{"compound": "HfPd5", "space_group": "Cmmm", "method": "DFT (r2SCAN)", "mean atomic volume [Å3/atom]": 15.6}
{"compound": "YAgSn2S4", "space_group": "P2/m", "method": "SevenNet-l3i5 (machine-learned potential)", "formation enthalpy [eV atom⁻¹]": -0.79}
{"compound": "PbSrTi2O6", "space_group": "P4/mmm", "system": "at 6 GPa", "method": "DFT (PBEsol)", "mean atomic volume [Å3/atom]": 11.6}
{"compound": "SnGe3SSe3", "space_group": "I4mm", "method": "SCAN", "remark": "doubtful: it includes the strain energy of another functional's geometry", "formation enthalpy [eV atom⁻¹]": -0.20}
{"compound": "Li3N", "space_group": "Pm-3m", "method": "WC", "B_0 [GPa]": 41}
{"compound": "PdTe", "space_group": "Fm-3m", "method": "DFT-LDA", "density of states within about 0.2 eV of the Fermi energy [states/eV per atom]": 0.585, "mean carrier speed at the Fermi energy [10⁵ m/s]": 9.790, "energy difference ΔE with respect to the P63/mmc phase [meV/atom]": 90.12}
{"compound": "HfSnS4", "space_group": "P-3m1", "system": "in the HfTiS4 lattice", "method": "r²SCAN+D3(BJ)", "remark": "doubtful", "hole effective mass (harmonic mean over directions) [m_e]": 1.955}
{"compound": "Te2Se", "space_group": "P63mc", "system": "uniaxial strain ∥ [0001]: -1.5%", "method": "HSE06+D3", "CBM effective mass [m_e]": 0.12}